Calculated properties

DD-PBE0 on HSE06 geometries gives H_i in cubic BN in F-43m, cubic (charge 0, spin 1/2, about C3v symmetry, nucleus: B with 4 N at 1.52 to 1.57 Å, 3.04 Å from the atom with the most spin, mean of 3 alike) an a_iso(¹¹B) of -4.03 MHz, a ¹¹B anisotropic hyperfine constant b (A∥ = a + 2b) of 1.05 MHz, a nuclear quadrupole coupling constant of ¹¹B of 0.25 MHz and an integrated spin magnetization in the atom's Voronoi volume of 0.001 electrons.